- Ge(111) surface with each topmost Ge atom bonded to one H atom, etch step (*Ge)SiCl3 + H2O(g) → *GeH + SiCl3(OH)(g) (H2O breaking the last Si-Ge back bond), lateral cell size: 1.25 nm²: r2SCAN+rVV10 (remark: its k-points omit Γ, so the gap may be too wide) slab HOMO energy vs. vacuum before the reaction step -4.97 eV, vacuum-aligned LUMO level of the starting slab -3.48 eV, highest occupied energy level of the slab relative to vacuum after the reaction step and removal of any gaseous product -4.69 eV
- (0001) surface of β-Si₃N₄ covered with NH₂ (6.0 nm⁻²) and NH (6.0 nm⁻²), reaction N-Ta(NMe2)4* + N2H4 → N-Ta(NMe2)3(NHNH2)* + HNMe2 (co-reactant's ligand exchange; following N-H* + Ta(NMe2)5 → N-Ta(NMe2)4* + HNMe2; the grafted Ta is bonded to one NH of the surface), computational cell spanning 1.50 nm^2: r2SCAN+rVV10 slab HOMO energy vs. vacuum before reaction -4.37 eV, E_LUMO − E_vac of the slab before reaction -0.96 eV, surface-normal dipole of the simulation cell at the TS minus that of the surface before reaction (positive outwards) 0.32 e Å
- chlorinated α-Al2O3(0001), with 5.1 terminal Cl and 5.1 bridging OH per nm², reaction O-H* + SiCl4 → O-SiCl3* + HCl (first ligand exchange), 1.37 nm² cell: r2SCAN+rVV10 slab HOMO energy vs. vacuum before reaction -8.76 eV, E_LUMO − E_vac of the slab before reaction -2.81 eV, highest occupied level of the slab relative to the vacuum level after the reaction and removal of any gaseous product -8.04 eV, slab ε_LUMO referenced to the vacuum level (after the step, any evolved gas removed) -3.37 eV
- hydroxylated monoclinic-phase ZrO₂(1̄11) at 4.5 bridging OH per nm², reaction O-H* + Zr(MeCp)2Me(OMe) → O-Zr(MeCp)2Me* + MeOH (first ligand exchange), computational cell spanning 1.33 nm^2: r2SCAN+rVV10 slab HOMO energy vs. vacuum before reaction -6.53 eV, E_LUMO − E_vac of the slab before reaction -2.10 eV, surface-normal dipole of the simulation cell at the TS minus that of the surface before reaction (positive outwards) 0.32 e Å, net charge on the reacting H atom from Hirshfeld population analysis of the transition state 0.07 e